{"compound": "MoLu6Sb2", "space_group": "P-62m", "system": "r2SCAN structure", "method": "PBEsol", "remark": "without dispersion, so weakly bound layers or chains may lie too far apart", "Fermi velocity averaged over the Fermi surface [×10⁵ m/s]": 2.28}
{"compound": "Bi2Pd5", "space_group": "C2/m", "system": "r2SCAN structure, axes b < c < a", "method": "PBEsol", "Fermi velocity averaged over the Fermi surface [×10⁵ m/s]": 5.02}
{"compound": "Os2Lu", "space_group": "P6_3/mmc", "system": "r2SCAN structure", "method": "PBEsol", "Fermi velocity averaged over the Fermi surface [×10⁵ m/s]": 3.35}
{"compound": "Al4Ba7Ge9", "space_group": "Fmm2", "system": "r2SCAN structure, axes c < a < b", "method": "r²SCAN+SOC", "Fermi velocity averaged over the Fermi surface [×10⁵ m/s]": 3.08}
{"compound": "Ga7Pd3", "space_group": "Im-3m", "system": "r2SCAN structure", "method": "LAK", "Fermi velocity averaged over the Fermi surface [×10⁵ m/s]": 9.94}
{"compound": "AgMo6Te6", "space_group": "C2/m", "system": "r2SCAN structure, axes b < c < a", "method": "PBEsol", "remark": "without dispersion, so weakly bound layers or chains may lie too far apart", "Fermi velocity averaged over the Fermi surface [×10⁵ m/s]": 2.32}
{"compound": "NiLuC2", "space_group": "Amm2", "system": "r2SCAN structure, axes a < b < c", "method": "r2SCAN", "remark": "the lattice has imaginary phonons at 295 K in one or more functionals", "Fermi velocity averaged over the Fermi surface [×10⁵ m/s]": 4.95}
{"compound": "PbLi3", "space_group": "Fm-3m", "system": "r2SCAN structure", "method": "LAK", "Fermi velocity averaged over the Fermi surface [×10⁵ m/s]": 9.45}